At the WC level, monoclinic TaNb2C3 (tantalum niobium carbide) in Cm, No. 8 (remark: doubtful: it includes the strain energy of another functional's geometry) shows a ΔE relative to the C2/m ordered structure (44% unlike pairs) of -0.089 meV per atom.

According to WC, monoclinic Ta-Nb-W compound TaNbW2 in C2/c, No. 15 (remark: doubtful: it includes the strain energy of another functional's geometry) has a ΔE relative to the C2/m ordered structure (44% unlike pairs) of -0.788 meV per atom.

At the PET-OMAD-S (machine-learned potential) level, HfZr2N3 in C2/m shows a ΔE relative to the C2/m ordered structure (44% unlike pairs) of 0.549 meV per atom.

At the RPBE level, orthorhombic Sc2AlN3 (scandium aluminum nitride) in Immm, No. 71 (remark: doubtful: it includes the strain energy of another functional's geometry) shows a ΔE relative to the C2/m ordered structure (44% unlike pairs) of 14.05 meV per atom.